Calculated properties

Calculations on the aqueous cleavage of the Si-O bond of Si(OSi(OH)3)2(OH)-OSi(OH)3 (a cluster model of SiO2) by HF with H3O⁺ (3 further explicit waters, etchant at 1 mol/L, its parts already together, associative path) with B3LYP-D4/C-PCM (remark: this method missed its lab check) yield a free energy difference at 25 °C between the two points that fix the ωB97M-V barrier (upper minus lower) of 56.3 kJ mol⁻¹. Calculations on the aqueous cleavage of the Si-Ge bond of SiH(GeH3)(SiH3)-GeH3 (a cluster model of SiGe) by water (3 further explicit waters, in pure water, associative path) with B3LYP-D4/C-PCM (remark: this method missed its lab check; rough, as its top isn't a saddle; ωB97M-V's barriers for Ge and SiGe are far above those from measured etch rates) yield a free energy difference at 25 °C between the two points that fix the ωB97M-V barrier (upper minus lower) of 130.5 kJ mol⁻¹. Calculations on the aqueous cleavage of the Ga-O bond of Ga(OH)2(H2O)-OZn(OH)(H2O)2 (a cluster model of an oxide of In, Ga, Zn or Sn, such as IGZO or ITO) by H3PO4 (3 further explicit waters, etchant at 1 mol/L, a path on which the metal first binds the new group) with B3LYP-D4/C-PCM (remark: this method missed its lab check; the metal has fewer neighbors than in many solids, so may react far more easily than its film; the metal may hold too few waters; ωB97M-V's barriers on metals are below measured ones; forms with a further bridge, which can be much lower, were left out) yield a free energy difference at 25 °C between the two points that fix the ωB97M-V barrier (upper minus lower) of 56.9 kJ mol⁻¹. Calculations on the H3O⁺-assisted cleavage of the Si–N bond of Si(NH2)3-NHSi(OH)3 (a Si3N4 model cluster) by HF in water (3 further explicit waters, etchant at 1 mol/L, its parts already together, associative path) with B3LYP-D4/C-PCM (remark: this method missed its lab check; probably overstates the barrier, as another protonated group would leave first; another path, with a much lower barrier, may be taken instead; ωB97M-V's Si-N barriers are far below those from measured etch rates) yield a free energy difference at 25 °C between the two points that fix the ωB97M-V barrier (upper minus lower) of 72.5 kJ mol⁻¹. Calculations on the wet chemical oxidation of the Ga-Sb bond in GaSb (cluster model GaCl2(H2O)-SbH2) by aqueous Br2 (3 further explicit waters, etchant at 1 mol/L, multistep oxidation) with B3LYP-D4/C-PCM (remark: this method missed its lab check; rough, as its top isn't a saddle; B3LYP-D4 and ωB97M-V disagree, so the saddle may be misplaced; the metal has fewer neighbors than in many solids, so may react far more easily than its film; the metal may hold too few waters; ωB97M-V's barriers on metals are below measured ones) yield a free energy difference at 25 °C between the two points that fix the ωB97M-V barrier (upper minus lower) of -15.6 kJ mol⁻¹. With B3LYP-D4/C-PCM, we obtain for HO2⁻-induced Si–Ge scission in Si(GeH3)(OH)2-GeH3 (a cluster mimicking SiGe) in aqueous medium via a pathway that preserves the reagent's O–O bond (3 further explicit waters, etchant at 1 mol/L, associative path) (remark: this method missed its lab check; ωB97M-V's barriers for Ge and SiGe are far above those from measured etch rates) a free energy difference at 25 °C between the two points that fix the ωB97M-V barrier (upper minus lower) of 51.7 kJ mol⁻¹. With B3LYP-D4/C-PCM, we obtain for the aqueous cleavage of the Si-Si bond of SiF-Si under the dimer of a nine-atom cage cut from Si(100) and capped with H (a cluster model of silicon) by F⁻ (3 further explicit waters, etchant at 1 mol/L, associative path) (remark: this method missed its lab check; rough, as its top isn't a saddle) a free energy difference at 25 °C between the two points that fix the ωB97M-V barrier (upper minus lower) of 92.3 kJ mol⁻¹. Calculations on the aqueous hydrolysis of the Si-N bond of Si(NHSiH3)2(OH)-NHSiH3 (Si3N4 cluster model) assisted by F⁻ (3 further explicit waters, etchant at 1 mol/L, associative path) with B3LYP-D4/C-PCM (remark: this method missed its lab check; ωB97M-V's Si-N barriers are far below those from measured etch rates) yield a free energy difference at 25 °C between the two points that fix the ωB97M-V barrier (upper minus lower) of 99.0 kJ mol⁻¹. With B3LYP-D4/C-PCM, we obtain for the Si–O cleavage reaction Si(CH3)(OH)2–OSiH3 + OH⁻ + N(CH3)4⁺ in water (cluster model of low-κ OSG) (3 further explicit waters, etchant at 1 mol/L, its parts already together, associative path) (remark: this method missed its lab check) a free energy difference at 25 °C between the two points that fix the ωB97M-V barrier (upper minus lower) of 80.1 kJ mol⁻¹. With B3LYP-D4/C-PCM, we obtain for the aqueous oxidation of the Si-H bond of SiH(GeH3)2-H (a cluster model of SiGe) by peracetic acid (3 further explicit waters, etchant at 1 mol/L, one-step oxidation) (remark: this method missed its lab check; B3LYP-D4 and ωB97M-V disagree, so the saddle may be misplaced) a free energy difference at 25 °C between the two points that fix the ωB97M-V barrier (upper minus lower) of 103.0 kJ mol⁻¹. With B3LYP-D4/C-PCM, we obtain for the cleavage by aqueous HF of the Hf–N bond in a Hf(OH)3-NHHf(OH)3 cluster modeling the oxidized surface of hafnium nitride (3 further explicit waters, etchant at 1 mol/L, a path on which the metal first binds the new group) (remark: this method missed its lab check; rough, as its top isn't a saddle; the metal has fewer neighbors than in many solids, so may react far more easily than its film; the metal may hold too few waters; ωB97M-V's barriers on metals are below measured ones; forms with a further bridge, which can be much lower, were left out) a free energy difference at 25 °C between the two points that fix the ωB97M-V barrier (upper minus lower) of 33.9 kJ mol⁻¹. With B3LYP-D4/C-PCM, we obtain for Si–H oxidation in Si(SiH3)3–H (Si model cluster) by ClO⁻(aq) (3 further explicit waters, etchant at 1 mol/L, multistep oxidation) (remark: this method missed its lab check) a free energy difference at 25 °C between the two points that fix the ωB97M-V barrier (upper minus lower) of 83.4 kJ mol⁻¹.